DFT results

r2SCAN+rVV10 predicts that a surface Al atom (bonded to 3 O, and to C of the adsorbate; 0.2 Å below the adsorbate-free surface's top heavy atom) beside reacted GaMe3 (split into C2H6Ga (on O) and CH3 (on Al)) on bare amorphous Al2O3 substrate (coverage = 0.90/nm2) (remark: one small patch, and a learned potential made the glass; other products may be lower) has a shortest Al–O bond of 1.72 Å, a longest Al–O bond of 1.83 Å and an interatomic distance of the Al-C bond (substrate to adsorbate) of 1.95 Å.